First-principles data

Crystal  Space group  Functional  Result
Cs4IF3  Pm-3m  r2SCAN  hole effective mass (harmonic mean over directions) 0.793 m_0
SnPbGe$_2$Si$_8$  #1  r2SCAN  lowest Γ-point phonon frequency excluding acoustic modes (imaginary reported as negative) 61.33 1/cm